With DFT-r2SCAN, we obtain for Si2GeC3 (Cm) (-1.6% biaxial strain in the (100) plane) a harmonic average of the effective mass of holes over crystal directions of 0.616 m0 and an average in-plane stress (tensile positive) of -9.988 GPa. Calculations on Li8SnPbO8 (Amm2) (fixed Li8SnGeO8 cell) with DFT (LDA) yield a harmonic average of the effective mass of holes over crystal directions of 1.219 m0. With DFT (LDA), we obtain for C23H12F3NO6Se4 (P-1) a harmonic average of the effective mass of holes over crystal directions of 3.150 m0. Calculations on MgBe2Zn2S5 (R3m) with mBJ yield a harmonic average of the effective mass of holes over crystal directions of 0.705 m0.